Calculations on Mn on Ga's site in CuAu-ordered GaAlAs2 (P-4m2) (an ordered alloy) with DFT-r2SCAN yield a distance from the Mn atom to its nearest neighbour, As (charge 0) of 2.48 Å, a displacement of the Mn atom from the lattice site (charge 0) of 0.01 Å, a distance from the Mn atom to its nearest neighbour, As (charge -1) of 2.50 Å and a displacement of the Mn atom from the lattice site (charge -1) of 0.01 Å.